Task: estimate the VASP (PBE) result for strained Si(111) (+0.5%) functionalized with ⅔ monolayer of H and ⅓ monolayer of P.
Answer: ΔE of the grafting reaction -0.0202 eV per site, ionization potential (IP) 4.85 eV and surface electron affinity 4.31 eV